Computed values

the reaction Ru(EtCp)2* → Ru(cyclo[C(CH2CH3)CCHCHCH])(EtCp)* + H* on Ru(10-15)
functional: RPBE//rev-vdW-DF2
remark: the barrier may be too low, as DFT didn't follow the whole path
energy of the transition state relative to the gas-phase reactant: 0.31 eV

HF(ads) → F(ads) + H(ads) on Rh(111) with 13.9 F atoms per nm² preadsorbed, 1.01 nm² cell
functional: rev-vdW-DF2
remark: this method missed its lab check on clean surfaces' barriers; the top lies below the separated reactants or products
energy of the transition state relative to the gas-phase reactant: 2.25 eV
energy of the transition state less that on the clean surface, both relative to the gas: 1.86 eV

N₂* → 2 N* on CN-precovered Mo(110) (5.3 CN/nm²), 1.12 nm² cell
functional: optB88-vdW//rev-vdW-DF2
remark: the same calculation in rev-vdW-DF2 missed its lab check on clean surfaces' barriers; the layer rearranges into a higher form than its reference, and a lower one may exist; any barrier to entering the layer is left out
energy of the transition state relative to the gas-phase reactant: 0.14 eV